Computed values

| formula | system | functional | remark | thermodynamic threshold energy at 0 K [eV] |
|---|---|---|---|---|
| gas-phase dissociative ionization e⁻ + Htriaz → CH3CHNNNHCH(CH3)2⁺ + CH3 + 2 e⁻ | parent molecule: 1,3-diisopropyltriazene | B2GP-PLYP-D3(BJ)//ωB97X-D3(BJ) | this method's mean absolute error is over its lab check's limit | 9.06 |
| gas-phase dissociative ionization e⁻ + Si(nPr)F3 → Si(nPr)F2 + F⁺ + 2 e⁻ | - | CCSD(T)//ωB97X-D3(BJ) | not checked against measurements | 24.44 |